DFT results

| compound | system | theory | remark | 0 K thermochemical threshold energy [eV] |
|---|---|---|---|---|
| gas-phase dissociative ionization e⁻ + SiMe3(iPr) → SiMe2(iPr) + CH3⁺ + 2 e⁻ | - | r2SCAN-D4//ωB97X-D3(BJ) | not checked against measurements | 13.77 |
| gas-phase ion-pair formation e⁻ + SnMe3(dmp) → SnMe2(dmp)⁺ + CH3⁻ + e⁻ | dmp: 3-dimethylaminopropyl | r2SCAN-D4//ωB97X-D3(BJ) | not checked against measurements | 7.29 |
| gas-phase dissociative electron attachment e⁻ + SnH2Et2 → SnH2Et⁻ + C2H5 | - | ωB97M-V//ωB97X-D3(BJ) | not checked against measurements | 0.98 |
| reaction WF<sub>5</sub>Cl(g) + e⁻ → WF<sub>5</sub>⁺(g) + Cl⁻(g) + e⁻ | - | r2SCAN-D4//ωB97X-D3(BJ) | not checked against measurements | 8.80 |
| the gas-phase dissociative electron attachment e⁻ + GaMe2(Me-amd) → GaMe2⁻ + Me-amd | Me-amd: N,N'-dimethylacetamidinato | PBE0-D3(BJ)//ωB97X-D3(BJ) | not checked against measurements | 3.15 |
| gas-phase EI fragmentation RuOF4 + e⁻ → [RuF4]⁺ + O + 2e⁻ | - | PBE0-D3(BJ)//ωB97X-D3(BJ) | not checked against measurements; a ground state's spin is unsure | 14.80 |
| the gas-phase dissociative ionization e⁻ + ZrCl2(NMe2)2 → ZrCl(NMe2)2 + Cl⁺ + 2 e⁻ | - | ωB97M-V//ωB97X-D3(BJ) | not checked against measurements | 18.22 |
| NH<sub>2</sub>⁻ + ZrCl<sub>3</sub> fragmentation channel in DEA to gaseous ZrCl<sub>3</sub>(NH<sub>2</sub>) | - | PBE0-D3(BJ)//ωB97X-D3(BJ) | not checked against measurements | 3.62 |
| the gas-phase dissociative ionization e⁻ + As(SiH3)2 → As(SiH3) + SiH3⁺ + 2 e⁻ | - | ωB97M-V//ωB97X-D3(BJ) | not checked against measurements | 10.66 |
| gas-phase ion-pair formation e⁻ + AsH2(NEtMe) → AsH(NEtMe)⁺ + H⁻ + e⁻ | - | r2SCAN-D4//ωB97X-D3(BJ) | not checked against measurements | 8.73 |
| the gas-phase ion-pair formation e⁻ + Mo(allyl)(CO)2 → Mo(allyl)(CO)⁻ + CO⁺ + e⁻ | - | PBE0-D3(BJ)//ωB97X-D3(BJ) | not checked against measurements; a ground state's spin is unsure | 14.97 |
| gas-phase dissociative ionization e⁻ + SnH2(NHMe2) → SnH(NHMe2) + H⁺ + 2 e⁻ | - | B2GP-PLYP-D3(BJ)//ωB97X-D3(BJ) | not checked against measurements | 16.26 |